Cd4Hg2SeTe5 (P3m1), neutral antisite Cd on the Hg sublattice (CdHg) (next to 1 Se and 3 Te), 36-atom supercell | r²SCANh | computed largest E_g near the Fermi energy: 0.867 eV | computed gap between the highest occupied and lowest unoccupied levels: 0.867 eV